{"formula": "zinc-blende GeSi", "sg": "F-43m, No. 216", "case": "Cr_Ge", "xc": "r²SCAN with HSE06 band edges", "remark": "unreliable, as a larger cell changes the relaxation energy greatly; this method missed its lab check on levels", "mean energy of the phonons coupled to hole capture by a centre of charge -1 [meV]": 26}
{"formula": "diamond-cubic Ge", "sg": "Fd-3m", "case": "Rh on Ge's site", "xc": "r²SCAN with HSE06 band edges", "remark": "an unsure finite-size correction; unreliable, as a larger cell changes the relaxation energy greatly; this method missed its lab check on levels", "mean energy of the phonons coupled to hole capture by a centre of charge -1 [meV]": 18}
{"formula": "zinc-blende indium phosphide", "sg": "F-43m, No. 216", "case": "Cr_In", "xc": "DD-RSH-CAM", "remark": "may be too deep; unreliable, as a larger cell changes the relaxation energy greatly; this method missed its lab check on levels", "mean phonon energy ħω for electron capture at q = 0 [meV]": 32}
{"formula": "zinc-blende BP", "sg": "F-43m", "case": "Zn on B's site", "xc": "DD-RSH-CAM", "remark": "a charge may not be stable; unreliable, as a larger cell changes the relaxation energy greatly; this method missed its lab check on levels", "mean phonon energy ħω for electron capture at q = 0 [meV]": 81}
{"formula": "wurtzite cadmium selenide", "sg": "P63mc, No. 186", "case": "W_Cd", "xc": "DD-RSH-CAM", "remark": "unreliable, as a larger cell changes the relaxation energy greatly", "mean energy of the phonons coupled to hole capture by a centre of charge +1 [meV]": 22}
{"formula": "2H-tungsten diselenide", "case": "F_Se", "xc": "DD-RSH-CAM", "remark": "unreliable, as a larger cell changes the relaxation energy greatly; this method missed its lab check on levels", "mean phonon energy ħω for electron capture at q = +1 [meV]": 16}
{"formula": "zinc-blende gallium arsenide", "case": "Ir_Ga", "xc": "HSE06 hybrid DFT", "remark": "unreliable, as a larger cell changes the relaxation energy greatly", "mean phonon energy ħω for electron capture at q = +1 [meV]": 19}